amorphous mixed oxide of indium, gallium and zinc in the atomic proportions 5:1:3, In atom (with a share of the trapped electrons; neighbours O at 2.12, 2.27, 2.29, 2.34 and 2.36 Å; nearest metal Zn at 2.84 Å; 2.01 Å from the defect) at an O vacancy (charge 0; the missing O was bonded to 3 In; nearest metals In at 2.0 Å, Zn at 2.2 Å, In at 2.4 Å, In at 2.5 Å and In at 2.9 Å) by r2SCAN (remark: such values missed their lab check, which had only other elements; a learned potential made the glass; the structure isn't a minimum in HSE06; it may ionize in a larger cell) → C_Q(¹¹⁵In) -174 MHz, quadrupolar asymmetry parameter η_Q 0.76
clean TiN(100), (2,4-dimethylpentadienyl)(ethylcyclopentadienyl)ruthenium adsorbed on a full inhibitor layer of trimethoxy(propyl)silane (bound by Si(nPr)(OMe)3 → SiC5H13O2* + CH3O*; 1.7 per nm²), 1.78 nm² of surface per supercell by r2SCAN+rVV10 (remark: not checked against measurements; its electronic state is in doubt) → energy change on adsorption of the intact molecule (negative if bound) -0.65 eV